Within PBEsol ΔSCF on r2SCAN+rVV10 geometries, a surface N atom (bonded to Si, and to Ta of the adsorbate; accepting an H bond from N; level with the adsorbate-free surface's top heavy atom) beside the adsorbed product of the step N-H* + TaCl5 → N-TaCl4* + HCl on Si₃N₄(0001) (β phase, NH₂: 6.0 nm⁻², NH: 6.0 nm⁻²) (adsorbed at an areal density of 0.67/nm²) (remark: its lab check passed, but had no case like this; the product may have lower forms) is found to have a N 1s BE (vs. E_vac of the adsorbate-free surface, one-point calibration to experiment) of 400.59 eV and a nitrogen 1s core-electron binding energy shift (ΔCEBE) from the same level in the substrate of 0.04 eV.